formula & functional & remark & position of the strongest Raman peak between 700 and 1400 cm⁻¹ [cm⁻¹] \\
\hline
γ-phosphorus(V) nitride & DFT-r2SCAN & with a line 90% as strong at 1162 cm⁻¹ & 899 \\